Computed values

| Formula | Space group | System | Method | Remark | Result | observed |
|---|---|---|---|---|---|---|
| Sr3Mg6In5 | No. 71 | - | r²SCAN | - | density ρ 4.26 g/cm^3; signed distance to the hull of all other phases (positive above) 4 meV/atom; cohesive energy 2.33 eV atom⁻¹; DOS at EF 0.50 per eV per atom | - |
| Cs2SbBr5 | No. 107 | - | r2SCAN+rVV10 | - | shear modulus 7 GPa; Young's modulus 18 GPa | - |
| Cu2GaAlSe4 | No. 82 | - | a fit to the RPA's screening (on r2SCAN's bands) | - | range-separation parameter μ 1.22 Å⁻¹ | - |
| TaBO4 | No. 141 | - | TASK | - | theoretical difference between the minimum direct gap and the fundamental gap with the TASK functional 0.03 eV | - |
| Sc3GaO6 | No. 148 | (21-34) surface plane | r²SCAN | - | VBM depth below vacuum 5.66 eV | - |
| CaMgZnP2 | No. 156 | - | r2SCAN+rVV10 | - | total magnetic moment per atom 0.00 μB per atom | - |
| Ni3Sn | No. 194 | - | r²SCAN | - | E_form -0.13 eV atom⁻¹ | formation enthalpy = -99.6 kJ/mol (LT, 298 K, nominal composition Ni0.74Sn0.26, tin solution calorimetry) |
| Gd2MoO6 | C2/c | - | r2SCAN+U | - | wavenumber of the softest optical phonon 74 cm-1 | - |
| Mg2ScSbO6 | No. 146 | (0001) surface plane | r²SCAN | may be polar | specific surface energy 1.64 J/m2 | - |
| CaTi2O4 | No. 63 | - | HSE06 | without scattering by spins | HSE06 lattice thermal conductivity in the a direction at 300 K from the phonon BTE 13.47 W/(m·K); lattice thermal conductivity along the b axis at 300 K from the Boltzmann transport equation with HSE06 10.96 W/(m·K); HSE06 κph(300 K) along the crystallographic c axis from the Peierls–Boltzmann equation 10.62 W/(m·K); average isotopically pure lattice thermal conductivity at 300 K (BTE, HSE06) 11.81 W/(m·K); lattice thermal conductivity along the most conductive direction at 300 K from the Boltzmann transport equation with HSE06 13.47 W/(m·K) | - |
| Ho4H9 | No. 139 | - | r²SCAN | - | E_form -0.77 eV atom⁻¹ | - |
| CaMg2N2 | No. 164 | (10-11) surface plane | r²SCAN | - | specific surface energy 1.04 J/m2 | - |
| Ca5VN5 | No. 57 | - | r²SCAN | - | density ρ 3.18 g/cm^3; signed distance to the hull of all other phases (positive above) -81 meV/atom; cohesive energy 4.83 eV atom⁻¹ | - |
| η-carbide-type Zr4Pd2O | - | wavelength: 633, thickness: 10 | PBEsol | - | lowest principal plasma energy 1.80 eV; principal plasma energy ratio ħω_p,mid/ħω_p,max 1; optical reflectivity at a wavelength of 633 nm 51 %; localised surface plasmon Q factor (−ε1/ε2) for 633 nm light 0.07; L* 72; a* 5 | - |
| defect chalcopyrite HgIn2Te4 | I-4 | - | AMSET (on r2SCAN's bands) | - | photodiode electron mobility μn 588.5 cm2/V·s; μp in the photodiode 94.4 cm2/V·s | - |
| Tm4GaS2 | No. 63 | - | phonons alone in r2SCAN, at 300 K | - | mean free path of conduction electrons at 300 K with the r2SCAN meta-GGA 2.9 nm | - |